When a NpAl4(100) slab (space group Imma, No. 74) (4.4 Å film) is calculated with SOGGA (remark: not the ground state), the max. atomic spin moment ms is 3.961 μB.